Computed values

At the PBE0 level, a vacancy of La next to a vacancy of O in hexagonal La2O3 [P-3m1] (remark: the host may rearrange around v_La–v_O(+1)) shows a (1+/1−) CTL above the VBM of 1.73 eV.
At the r²SCAN with HSE06 band edges level, the point defect S_Si in ordered Ge0.5Si0.5S2 [I-4] shows a no-phonon line energy for electron trapping by the defect in charge state +1 of 2.34 eV, a lattice reorganization energy λ (e⁻ capture, initial q = +1) of 0.55 eV, an avg. phonon energy (e⁻ capture at q = +1) of 35 meV, a lower-bound estimate of the Huang–Rhys parameter S for electron trapping in charge state +1 of 15.5, a classical barrier for nonradiative electron capture in the +1 charge state of 1.46 eV and a free-to-bound emission peak (radiative electron capture, initial q = +1) of 1.79 eV.
According to r²SCAN with HSE06 band edges, the point defect F_O in O4VY [Cmcm] (Wyckoff site 8f, x = 0, y = 0.26, z = 0.06, optimal growth conditions for forming this defect) (remark: further charges may be stable) has a formation energy with the Fermi level at midgap of 0.18 eV.
At the r²SCAN+rVV10 level, the Ga2MgSe3Te(001) surface [P1] (half a plane of Ga termination above Te and, on the other side, half a plane of Ga termination above 2 Se) shows a surface energy averaged over both terminations of 0.77 J/m2, an occupied surface-state energy relative to the VBM of 0.55 eV, an energy of the lowest unoccupied surface state below the CBM of 0.80 eV and a mean tensile surface stress averaged over in-plane directions of 0.6 N/m.